Calculated properties

At the r²SCAN+rVV10 level, CdIn2Se4 (space group P-42m) shows an electrons per atom (filled shells, Cd 4d) of 10, a band centre from the valence band top (filled shells, Cd 4d) of -7.71 eV, an electrons per atom (filled shells, In 5s) of 1.0, a band centre from the valence band top (filled shells, In 5s) of -5.68 eV, an electrons per atom (filled shells, In 5p) of 1.6 and an electrons per atom (filled shells, Se 4p) of 4.7. According to r²SCAN, CuSbOS (space group P4/nmm) has an electron mass (in the ab plane) of 0.25 m_e and an electron mass (along c) of 0.54 m_e. According to r²SCAN+rVV10, Se (space group P212121) has a formation energy of 0.1 eV per atom. Experiment gives Se (amorphous) a formation enthalpy of 0.052 eV/atom (298 K, glassy). According to r²SCAN, La3RhIn3Sn2 (space group P-62m) has a volume of 27 Å³ per atom. At the r²SCAN level, MgZn2-type ThMn₂ shows a shear modulus of 49.0 GPa, a Young's modulus of 116 GPa, a Poisson ratio of 0.18, a density of 9.25 g/cm³, a hydrostatic bulk modulus of 60.9 GPa and a universal anisotropy index of 0.03. At the r²SCAN+rVV10 level, C13H19F2NO5 (space group P-1) shows a distance to the next valence band of 0.01 eV. At the r²SCAN+U level, Cu₂Ge(PO₄)₂(OH)₂·4H₂O (space group No. 14) shows a mean Bader charge (Cu) of 1.34 e, a mean Bader charge (Ge) of 2.64 e, a mean Bader charge (H) of 0.63 e, a mean Bader charge (P) of 3.88 e and a mean Bader charge (O) of -1.38 e. According to r²SCAN, Ca2Rh3Ir2B4 (space group Fmmm) (remark: metallic, and in good metals electrons carry most of the heat) has a bulk over shear modulus of 1.91, a longitudinal sound speed of 5.88 km/s, a transverse sound speed of 3.26 km/s, a mean sound speed of 3.64 km/s, a Debye temperature of 452 K and a minimum lattice thermal conductivity of 1.2 W/(m K). At the r²SCAN+U level, NaCuCoF₅ (space group No. 2) shows a hole mass (at 17° from the normal to the ac plane) of 2.0 m_e, a hole mass (at 13° from c) of 9.0 m_e and a hole mass (at 17° from the normal to the bc plane) of 13 m_e. At the r²SCAN level, Sr₄AgIn₁₂ (space group No. 229) (remark: metallic, and in good metals electrons carry most of the heat) shows a bulk over shear modulus of 1.93, a longitudinal sound speed of 3.24 km/s, a transverse sound speed of 1.79 km/s, a mean sound speed of 2.00 km/s, a Debye temperature of 197 K and a minimum lattice thermal conductivity of 0.42 W/(m K). At the r²SCAN+rVV10 level, Y₆SbTe₂Se₃ (space group No. 12) shows a band centre from the Fermi level (filled shells, Te 5s) of -12.70 eV, an electrons per atom (filled shells, Te 5p) of 4.6, a band centre from the Fermi level (filled shells, Te 5p) of -4.31 eV, an electrons per atom (filled shells, Se 4p) of 4.6 and a band centre from the Fermi level (filled shells, Se 4p) of -5.32 eV. According to r²SCAN+rVV10, FeTa₂Se₅ (space group No. 63) has a log moment slope with log volume of 0.84 and a hydrostatic bulk modulus of 31.2 GPa.